Computed values

At the HSE level, a near-interface Ga dangling bond with three As back-bonds at Al2O3/In0.5Ga0.5As(110) (1.2 Å into the In0.5Ga0.5As from interface 1, the upper (110) face of In0.5Ga0.5As against Al2O3, total charge +1, reaction: Ga-H + H on an anion → bare Ga + H2) (remark: one path at one site in one model; an end point may not be fully relaxed; not checked against measurements) shows a reactant-state energy relative to the separated neutral dangling bond, H2 gas molecule and hole at the top of the In0.5Ga0.5As valence band of -1.68 eV and a transition state energy (E_TS) with respect to the isolated neutral DB, gaseous H2 and a hole at the In0.5Ga0.5As valence band edge of -0.39 eV.